r2SCAN+rVV10 with HSE06 band edges gives the O vacancy (V(O)) in tetragonal Ba₂OTe (space group P4/nmm, tetragonal) (remark: further charges may be stable) a zero-phonon transition energy for hole capture by the q = +1 defect of 1.56 eV, a lattice relaxation energy for hole capture by the +1 charge state of 0.40 eV, an average phonon energy for hole capture in charge state +1 of 27 meV, a lower-bound Huang-Rhys factor for capture of a hole by the defect with charge +1 of 15.0, a classical hole capture barrier from the configuration coordinate diagram (initial charge +1) of 0.84 eV and an emission peak energy for radiative hole capture in charge state +1 of 1.16 eV.
r2SCAN with HSE06 band edges gives a K antisite on the Bi site (K(Bi)) in tetragonal Bi₄KF₁₃ (space group I4̄, tetragonal) (remark: further charges may be stable) an E_ZPL (electron capture, initial charge -1) of 5.17 eV, a reorganization energy for electron capture by the q = -1 defect of 2.72 eV, a mean phonon energy ħω for electron capture at q = -1 of 44 meV, a lower bound on the Huang–Rhys factor S for electron capture in charge state -1 of 62.0, a classical CC-diagram barrier to nonradiative electron trapping by a defect of charge -1 of 0.55 eV and a free-to-bound emission peak (radiative electron capture, initial q = -1) of 2.45 eV.